First-principles data

formula  space group  case  theory  remark  result  measured
Fe9F31  P-3m1  -  r2SCAN+U  -  magnetic moment 0.0 μB/atom  -
rhombohedral Ni3Pd2Cu3  #166  -  DFT (r2SCAN)  -  rigidity modulus 70 GPa; Young modulus 187 GPa  -
trigonal Y2Mg4C3Se  #164  -  DFT (r2SCAN)  -  density ρ 4.04 g cm⁻³; energy relative to competing phases 88 meV per atom; cohesive energy (E_coh) 4.53 eV atom⁻¹  -
(10-13)-oriented hexagonal SrCdSn surface  #186  -  r2SCAN+rVV10  -  γ_surf 0.9 J m-2  -
orthorhombic Sr2CaH6  #62  -  DFT (r2SCAN)  -  rigidity modulus 28 GPa; Young modulus 69 GPa  -
Mn2RhO6  P42/mnm  (110) surface  DFT (r2SCAN)  -  E_vac − EF 6.9 eV  -
monoclinic CoO  #12  -  r2SCAN+U  -  E_f -1.2 eV atom⁻¹  CoO (cubic, Fm-3m): formation enthalpy = -239.3 kJ/mol (298 K)
trigonal MnGeO3(TeO3)  #143  -  r2SCAN+U+rVV10  -  largest local moment 2.52 Bohr magnetons; μ_0M_s 0.00 T; energy of the lowest non-ferromagnetic order relative to the ferromagnetic state -9 meV per magnetic atom  -
tetragonal KNa13LaTcSi4O20  #82  -  DFT (r2SCAN)  -  calculated band gap 1.0 eV  -
trigonal AgGaPo2  #156  -  r2SCAN+rVV10  -  magnetic moment 0.0 μB/atom  -
Ca2Ru2O7  Fd-3m  (110) surface  DFT (r2SCAN)  may be polar  γ_surf 1.3 J m-2  -
Al2O3  R-3m  -  DFT (r2SCAN)  -  magnetic moment 0.0 μB/atom  -
cristobalite-type PON  #24  -  AFQMC on cohesion (with the RPA's size correction)  -  auxiliary-field QMC cohesive energy E_coh 4.94 eV atom⁻¹; correlation fraction of the cohesive energy (E_coh^corr/E_coh) 46 %  -
Ga2Te3  Imm2  (112) surface  DFT (r2SCAN)  may be polar  γ_surf 0.3 J m-2  -
orthorhombic CuNi2O3  #40  -  r2SCAN+U  -  largest altermagnetic band splitting 0.46 eV; avg. altermagnetic splitting ΔE_avg 0.089 eV; energy gain of the most stable altermagnetic configuration over the lowest non-altermagnetic one 0.9 meV per magnetic atom  -
CaLuAgTe3  R3m  -  an optimally tuned hybrid with spin-orbit coupling  -  calculated band gap 1.6 eV  -